r2SCAN0 run on Br1 Ca1 Cl1 H4 O2 (Cm, No. 8) (remark: doubtful: it includes the strain energy of another functional's geometry) finished: energy of mixing from CaH4O2Br2 and CaH4O2Cl2 in the C2/m structure = 2.122 meV/atom